First-principles data

Mg2ZnTe3 (Cmc21) was studied in HSE, where its computed minimum direct band gap equals 2.96 eV and its computed SOC-corrected band gap equals 2.67 eV. MgGe2O5 (Pbam) was studied in HSE, where its computed minimum direct band gap equals 4.86 eV, its computed SOC-corrected band gap equals 4.86 eV, its density equals 5.15 g/cc and its formation energy ΔE_cp relative to the most competing phases equals 65 meV/atom. KSmS2 (R-3m) was studied in HSE (remark: 4f levels left out), where its computed minimum direct band gap equals 3.80 eV and its computed SOC-corrected band gap equals 3.13 eV. Within HSE, Yb2ZnSe4 (Fd-3m) is found to have a computed minimum direct band gap of 1.21 eV. Within r²SCAN, beta-Ca2SiO4 (P21/c) is found to have a computed minimum direct band gap of 5.64 eV. Within HSE, RbCuMnS2 (Cmme) is found to have a computed minimum direct band gap of 2.96 eV. Within HSEsol, HfSnO4 (P2/c) is found to have a computed minimum direct band gap of 5.42 eV, a density of 8.46 g/cc and a formation energy ΔE_cp relative to the most competing phases of 37 meV/atom. ZnAl2GeN4 (Pmn21) was studied in HSE, where its computed minimum direct band gap equals 4.46 eV. Sc2ZrO5 (Cmc21) was studied in HSE, where its computed minimum direct band gap equals 6.27 eV. Within HSE, orthorhombic perovskite PrInO3 (remark: 4f levels left out) is found to have a computed minimum direct band gap of 4.22 eV and a computed SOC-corrected band gap of 4.22 eV. Within r²SCAN, CaV2O5 (Pmmn) is found to have a computed minimum direct band gap of 1.19 eV. zinc-blende GaP (F-43m) was studied in HSEsol, where its computed minimum direct band gap equals 2.84 eV, its computed SOC-corrected band gap equals 2.10 eV, its density equals 4.19 g/cc and its formation energy ΔE_cp relative to the most competing phases equals -427 meV/atom. In the lab, it shows a smallest direct gap of 2.9 eV, a band gap of 2.26 eV (zinc blende, indirect) and a density of 4.14 g/cm³. Within HSE, Li2HfN2 (P-3m1) is found to have a computed minimum direct band gap of 3.87 eV. Fe2O(SO4)2 (C2/m) was studied in r²SCAN+U, where its computed minimum direct band gap equals 2.81 eV. Ag3SbSe2S2 (C2) was studied in HSE, where its computed minimum direct band gap equals 1.07 eV. Within HSE, Ba2Sr2CaTi5O15 (Amm2) is found to have a computed minimum direct band gap of 4.05 eV, a computed SOC-corrected band gap of 3.67 eV, a density of 5.28 g/cc and a formation energy ΔE_cp relative to the most competing phases of 13 meV/atom. Ba2NdSbO6 (R-3) was studied in HSE (remark: 4f levels left out), where its computed minimum direct band gap equals 5.81 eV and its computed SOC-corrected band gap equals 5.73 eV. Within r²SCANh, Pb2Cd3O7 (Cmc21) is found to have a computed minimum direct band gap of 0.77 eV, a density of 8.84 g/cc and a formation energy ΔE_cp relative to the most competing phases of 30 meV/atom. CsAgTe2 (C2/m) was studied in HSE, where its computed minimum direct band gap equals 1.00 eV. Within HSE, AlSiP (R3m) is found to have a computed minimum direct band gap of 2.59 eV, a density of 2.33 g/cc and a formation energy ΔE_cp relative to the most competing phases of 59 meV/atom. Ca2BeN2 (I4/mmm) was studied in HSE, where its computed minimum direct band gap equals 2.09 eV. ordered CdSe0.2S0.8 (Cmc21) was studied in HSE, where its computed minimum direct band gap equals 2.07 eV. BaSn3S4 (P21/c) was studied in HSE, where its computed minimum direct band gap equals 1.46 eV. Within r²SCAN+rVV10, In2Ga3As3S3 (Pmm2) is found to have a computed minimum direct band gap of 1.26 eV.